Computed values

compound & space group & theory & result \\
\hline
KScGeBr3Cl3 & P1, triclinic & r2SCAN & mass density 2.925 g/cm³; average nearest-neighbour interatomic distance 2.631 Å; cell length a 6.894 Å; cell parameter along the b axis 6.896 Å; mean bond length between the K site and its 6 nearest neighbours 3.226 Å \\
CuSnAsSe & R3m & r2SCAN & mass density 5.731 g/cm³; average nearest-neighbour interatomic distance 2.446 Å; cell length a 4.105 Å; c-axis lattice parameter 20.03 Å; mean bond length between the Sn site and its 4 nearest neighbours 2.625 Å \\
PtPbPO6 & P312, trigonal & r2SCAN & mass density 7.874 g/cm³; average nearest-neighbour interatomic distance 1.832 Å; cell length a 4.954 Å; c-axis lattice parameter 5.252 Å; mean bond length between the P site and its 6 nearest neighbours 1.717 Å \\
Lu-Sc-In compound Lu3ScIn4 & I4/mmm, tetragonal & r2SCAN & mass density 8.895 g/cm³; average nearest-neighbour interatomic distance 3.197 Å; cell length a 6.674 Å; c-axis lattice parameter 8.626 Å; average distance d_avg from Sc to the 12 nearest atoms 3.243 Å; average distance d_avg from Lu to the 12 nearest atoms 3.243 Å \\
La-Hf-Cd-In compound LaHf2Cd3In6 & C2/m, monoclinic & r2SCAN & mass density 9.175 g/cm³; average nearest-neighbour interatomic distance 3.069 Å; cell length a 11.03 Å; cell parameter along the b axis 6.436 Å; c-axis lattice parameter 7.763 Å; conventional unit cell angle β 91.49 deg \\
Sc2Pt4ZnCd & Cmmm & r2SCAN & mass density 13.33 g/cm³; average nearest-neighbour interatomic distance 2.797 Å; cell length a 5.876 Å; cell parameter along the b axis 7.544 Å; c-axis lattice parameter 5.890 Å; average distance d_avg from Zn to the 12 nearest atoms 2.838 Å \\
MoSe3 & Imma & r2SCAN & mass density 6.023 g/cm³; average nearest-neighbour interatomic distance 2.487 Å; cell length a 7.092 Å; cell parameter along the b axis 8.619 Å; c-axis lattice parameter 6.005 Å; avg. 1NN shell distance (Se site) 2.487 Å \\
Sc-Ag-In compound Sc2AgIn & Fm-3m, cubic & r2SCAN & mass density 6.098 g/cm³; average nearest-neighbour interatomic distance 3.024 Å; cell length a 6.983 Å; mean bond length between the Ag site and its 8 nearest neighbours 3.024 Å \\
HfNb5Au2 & P-4m2 & r2SCAN & mass density 11.87 g/cm³; average nearest-neighbour interatomic distance 2.685 Å; cell length a 5.231 Å; c-axis lattice parameter 5.304 Å; average distance d_avg from Nb to the 14 nearest atoms 3.054 Å; average distance d_avg from Hf to the 14 nearest atoms 3.059 Å \\
La3LuS4 & Cmmm & r2SCAN & mass density 6.237 g/cm³; average nearest-neighbour interatomic distance 2.815 Å; cell length a 8.231 Å; cell parameter along the b axis 11.53 Å; c-axis lattice parameter 4.041 Å; mean bond length between the Lu site and its 6 nearest neighbours 2.749 Å \\
rhenium aluminum germanide ReAlGe & P4/nmm, tetragonal & PBEsol & mass density 11.12 g/cm³; average nearest-neighbour interatomic distance 2.614 Å; cell length a 3.236 Å; c-axis lattice parameter 8.155 Å; mean bond length between the Ge site and its 10 nearest neighbours 2.672 Å \\
VWCN & Pmn21, orthorhombic & r2SCAN & mass density 11.35 g/cm³; average nearest-neighbour interatomic distance 2.128 Å; cell length a 2.838 Å; cell parameter along the b axis 5.499 Å; c-axis lattice parameter 4.887 Å; mean bond length between the V site and its 6 nearest neighbours 2.135 Å \\